Calculated properties

Cd2Zn2TeSe3 (space group R3m)
functional: LDA
remark: doubtful: the cell and its end members may not have kept one structure
energy of mixing from CdZnSe2 and CdZnTe2 in the R3m structure: 3.193 meV/atom